First-principles data

Compound  Space group  Functional  Magnetization M [Bohr magnetons per atom]
hexagonal NbReS2Se2  P-6m2, hexagonal  r²SCAN+D3(BJ)  0.07